DFT results

| Compound | System | Functional | Remark | log10 of the probability of reaction per gas-surface collision at 250 °C |
|---|---|---|---|---|
| Mo(110), with half a layer of O in threefold hollows (2×1) | reaction MoCl5 → MoCl4* + Cl*, 1.12 nm² cell, gas at 10 Pa | transition-state theory on rev-vdW-DF2//r2SCAN+rVV10 | this method missed its lab check on sticking probabilities; a higher saddle may lie on the way; an upper limit; no saddle was found | 0.0 |
| clean TiN (100) facet | reaction [C4H9S]* + AlHMe2 → Me* + [C4H9S]AlHMe (AlHMe2 = hydridodimethylaluminium) at a full inhibitor layer of butanethiol (bound by BuSH → C4H9S* + ½ H2; 5.6 per nm²), A = 1.78 nm², P = 10 Pa | transition-state theory on optB88-vdW//r2SCAN+rVV10 | not checked against measurements; from a constrained structure, not a true saddle; other bonds change too; the reference layer relaxed to a lower form; the top may be a constrained point on the way into the layer; with estimated vibrations | -13.1 |
| amorphous HfO2 surface with an OH density of 6.7 nm⁻² | reaction O-[C4H12NSi]* + HfCp(OMe)3 → O-Hf(C5H5)(OMe)2* + [C4H12NSi]OMe (HfCp(OMe)3 = (cyclopentadienyl)trimethoxohafnium) at a full inhibitor layer of bis(dimethylamino)dimethylsilane (bound by SiMe2(NMe2)2 + H* → SiC4H12N* + C2H7N; 1.7 per nm²), A = 1.19 nm², P = 10 Pa | transition-state theory on HSE06-D3(BJ)//r2SCAN+rVV10 | not checked against measurements; a higher saddle may lie on the way; no saddle was found; one patch of a glass that a learned potential made; the products lie above the transition state; with estimated vibrations | -10.2 |
| bare tungsten(110) | reaction HfCl4 → HfCl3* + Cl* at a full inhibitor layer of FC6H4NH2 (bound by FC6H4NH2 → C6H5NF* + ½ H2; 2.7 per nm²), A = 1.48 nm², P = 10 Pa | transition-state theory on optB88-vdW//r2SCAN+rVV10 | not checked against measurements; from a constrained structure, not a true saddle; may include the layer's own decomposition; the inhibitors move aside, over an unknown barrier; with estimated vibrations | 0.0 |